Q: What does HSE06 (partly with r2SCAN force constants) + T-matrix and Boltzmann transport give for a silicon atom occupying a hafnium lattice site (SiHf) in monoclinic HfO₂ in P2₁/c (charge state 0, optimized geometry with off-center Si, 1E20 defects/cc, 300 K, BTE-RTA) (remark: the same calculation in r2SCAN missed its lab check; the host's anharmonic force constants fit less well than usual)?
A: The 50% accumulation frequency of the lattice thermal conductivity is 2.0 THz and the phonon mean free path (MFP) at which cumulative κ reaches 50% of the total is 35 nm.

Task: estimate the PBEsol (partly with r2SCAN force constants) + T-matrix and Boltzmann transport result for P on O's site in β-Ga2O3 in C2/m (threefold (two tetrahedral Ga neighbors) O site, charge -1, P relaxed off the site, no free-carrier scattering, 1e20 defects/cm³, 300 K, relaxation-time approximation) (remark: the same calculation in r2SCAN missed its lab check on dopants that give free carriers; the defect's scattering is probably a little low).
Answer: 50% accumulation frequency of the lattice thermal conductivity 2.0 THz and phonon mean free path (MFP) at which cumulative κ reaches 50% of the total 71 nm

Task: estimate the HSE06 (partly with r2SCAN force constants) + T-matrix and Boltzmann transport result for an antimony atom occupying an aluminum lattice site (SbAl) in alpha-Al₂O₃ in R-3c (1E20 defects/cm3 of charge -2, Sb relaxes away from the ideal site, no phonon scattering by carriers, single-mode RTA, 300 K) (remark: the same calculation in r2SCAN missed its lab check on dopants that give free carriers; the defect's scattering is probably a little low; may not be converged in the phonon mesh; the change in the bonds probably reaches beyond the atoms calculated).
Answer: 50% accumulation frequency of the lattice thermal conductivity 4.0 THz and phonon mean free path (MFP) at which cumulative κ reaches 50% of the total 34 nm

Q: What does PBEsol (partly with r2SCAN force constants) + T-matrix and Boltzmann transport give for substitutional silver (AgC) in diamond (C) (charge state 0, 3 unpaired spins, defect concentration 1e20 cm⁻³, at 300 K in the relaxation time approximation) (remark: the same calculation in r2SCAN missed its lab check; leaves out scattering by the defect's spin or reorientation; from a small supercell, whose images affect the defect strongly)?
A: The 50% accumulation frequency of the lattice thermal conductivity is 12 THz and the phonon mean free path (MFP) at which cumulative κ reaches 50% of the total is 170 nm.